PBEsol on r²SCAN geometries predicts that 1/6[-1-12](111) slip in scandium(III) nitride (ScN) (Fm-3m) (remark: not checked against measurements) has an unstable SFE with out-of-plane relaxation only of 2107 mJ/m² and a GSFE at full slip (normal relaxation only) of 2104 mJ/m².

PBEsol on r²SCAN geometries gives 1/3[-12-10](10-10) slip in cadmium(II) selenide (CdSe) (P6₃mc) (between atomic planes 2.51 Å apart) (remark: not checked against measurements) an unstable stacking fault energy γ_usf with in-plane relaxation also allowed of 465 mJ/m².